Computed values

tetragonal FeTe [P4/nmm, no. 129], sheet, N = 3 layers | rev-vdW-DF2 | mean NN distance 2.560 Å | vertical distance between the top and bottom atoms 16.81 Å | mean interlayer distance 6.565 Å